Formula & Space group & System & Functional & Remark & Result \\
\hline
Y2ScGa6 & P-31m & neutral Ga-on-Sc antisite, 54-atom cell, from the pure elements & HSE06 hybrid DFT & doubtful: it includes the strain energy of another functional's geometry & formation energy 2.81 eV \\
Ta2NbMo13 & P4/mmm & - & HISS & doubtful & density of states within about 0.4 eV of the Fermi level 0.336 states/eV per atom \\